Computed values

hexagonal BaPd [P63/mmc] (compare: structure) was studied in DFT-LDA, where its volume V calculated within the local density approximation (LDA) equals 34.74 Å³ per atom and its formation energy in the local density approximation equals -0.461 eV per atom. Within DFT-LDA, NdSc7Hf8N16 [R-3m] (compare: mixture) (remark: 4f levels left out) is found to have a volume V calculated within the local density approximation (LDA) of 11.32 Å³ per atom and a formation energy in the local density approximation of -2.208 eV per atom. Within DFT-LDA, triclinic Hf4Zr16O37S [P1] (compare: mixture) is found to have a volume V calculated within the local density approximation (LDA) of 11.91 Å³ per atom and a formation energy in the local density approximation of -3.635 eV per atom. HfNiB2 [Cmcm] (compare: mixture) was studied in DFT-LDA, where its volume V calculated within the local density approximation (LDA) equals 9.66 Å³ per atom and its formation energy in the local density approximation equals -0.832 eV per atom. monoclinic Mo20FeSi42 [P2] (compare: mixture) was studied in DFT-LDA, where its volume V calculated within the local density approximation (LDA) equals 12.96 Å³ per atom, its formation energy in the local density approximation equals -0.540 eV per atom and its maximum atomic moment m_max within the LDA equals 1.04 μ_B. monoclinic Ag4Ru4O13 [P2/c] (compare: elements) was studied in DFT-LDA, where its volume V calculated within the local density approximation (LDA) equals 11.58 Å³ per atom, its formation energy in the local density approximation equals -0.873 eV per atom and its maximum atomic moment m_max within the LDA equals 0.00 μ_B.